formula	space group	functional	remark	E_form [eV atom⁻¹]	experimental value
CrZrAs2	P-3m1	SevenNet-0 (machine-learned potential)	-	-0.66	-
Hf2ZrSnSe4S4	C2/m	DFT-r2SCAN	doubtful: it includes the strain energy of another functional's geometry	-1.33	-
Hf2PtS4Te2	Cm	r2SCAN+D3(BJ)	-	-1.12	-
Cd3Sc3As3SeS2	Cm	SCAN	doubtful: it includes the strain energy of another functional's geometry	-0.94	-
CaZn3Bi2N6	P1	PET-OMAD-S (machine-learned potential)	-	0.17	-
CaZn4SeTe4	Imm2	r2SCAN+D3(BJ)	-	-0.75	-
Hf2TiAu9	P-3m1	optB88-vdW	doubtful: it includes the strain energy of another functional's geometry	-0.17	-
Ti2Se3	R-3c	DFT-PBEsol	-	-1.17	-
Sc2RuPd	Fm-3m	DFT-r2SCAN	-	-0.82	-
CuGaTe2	P-4m2	r2SCAN+D3(BJ)	doubtful: it includes the strain energy of another functional's geometry	-0.32	CuGaTe2 (I-42d): formation enthalpy = -168.2 kJ/mol
BeZnSnSiP4	I-4	DFT-PBEsol	-	-0.25	-
Cs2Li4AsSb	Pmm2	PBEsol+D3	-	-0.59	-
RaNiBr6	R-3m	SOGGA	-	-1.06	-
BaAl2Se2Te2	Cccm	r2SCAN+D3(BJ)-ATM	-	-1.27	-
Hf2Zr3VN6	P-62m	DFT-PBEsol	-	-1.70	-
Cs2ZnCl5	P4/mmm	DFT-HSE06	-	-1.39	-